DFT-LDA run on Ni7Al2Ga2 [P-6m2], -2% biaxial strain in the (0001) plane finished: DOS near E_F (about ±0.4 eV) = 0.593 states/eV per atom
GW (G0W0@PBE) run on YAl3N4 [Pm] finished: computed min. direct gap = 4.122 eV